First-principles data

r²SCAN+rVV10 run on C13H15FO2 (P-1) finished: formation energy = -0.24 eV per atom
r2SCAN run on sodium bismuth oxide Na5BiO5 (C2/m, No. 12) finished: formation energy = -1.51 eV per atom
r2SCAN run on CHf4N2 (C2/m, No. 12) finished: formation energy = -1.38 eV per atom
r²SCAN+rVV10 run on C12H12AgCuN3O7 (P-1, No. 2) finished: formation energy = -0.26 eV per atom
r2SCAN run on lanthanum gold germanide La4AuGe3 (Pmm2, No. 25) finished: formation energy = -0.91 eV per atom
r2SCAN run on Y2ScAu6 (C2/m) finished: formation energy = -0.81 eV per atom
r²SCAN+U run on copper cobalt oxide Cu5Co19O32 (Cm, No. 8) finished: formation energy = -1.18 eV per atom
r2SCAN run on Y4In (C2/m) finished: formation energy = -0.23 eV per atom
r²SCAN+rVV10 run on AsEu4Se3 (I4/mmm, No. 139) finished: formation energy = -2.15 eV per atom
r²SCAN+rVV10 run on C30H26N4S4 (P-1, No. 2) finished: formation energy = 0.02 eV per atom
r2SCAN run on Sc3HfIr4 intermetallic (I4/mmm, No. 139) finished: formation energy = -1.09 eV per atom
r2SCAN run on magnesium scandium aluminum sulfide MgScAlS4 (Imma, No. 74) finished: formation energy = -1.70 eV per atom